First-principles data

When SnGe2N4 (Imma) is calculated with GGA-PBE, the lattice constant a is 6.068 Å, the lattice constant b is 6.110 Å and the lattice constant c is 8.589 Å.